PBE+D3(BJ) gives W4S5Se3 (space group P3m1) (-2% biaxial strain in the (0001) plane) a strain normal to the (0001) plane of 0.699 %. PET-OMat-S (machine-learned potential) predicts that a two-dimensional crystal of MoSTe (-2% in-plane biaxial strain) (remark: without LO-TO splitting) has a top optical phonon of 427 cm⁻¹. HSE06@PBE gives ordered ZnS₀.₅Se₀.₅ (space group P3m1, trigonal) a calculated smallest direct gap of 2.566 eV. HSE predicts that ScIn₂AlO₆ (space group P6̄m2, hexagonal) has a calculated band gap of 3.88 eV. GGA-PBE gives InGaAsSb (space group P3m1, trigonal) an elastic constant C44 of 21.35 GPa. PBE+D3(BJ) predicts that In4P2AsSb (space group P-42m) has a bulk modulus of 54 GPa. LDA predicts that ordered In₀.₅Ga₀.₅Se (space group P4/mmm, tetragonal) has a bulk modulus of 68 GPa. r²SCAN predicts that MgZnAl₄O₈ (space group F4̄3m, cubic) has a calculated band gap of 5.29 eV. r²SCAN predicts that W₃TiS₇Se (space group P3m1, trigonal) has a calculated band gap of 0.00 eV. r²SCAN gives germanium nitride (space group I4̄3d, cubic) (remark: doubtful: it includes the strain energy of another functional's geometry) an energy of formation of -0.09 eV per atom. Experiment gives Ge3N4 (phase not stated) a formation enthalpy of -15.1 kcal/mol (298 K). GGA-PBEsol predicts that a two-dimensional crystal of tungsten disulfide has an electron affinity of 3.80 eV. PBE+D3(BJ) predicts that Al₂GaP₂As (space group P3m1, trigonal) has a volume of 21.2 Å³ per atom.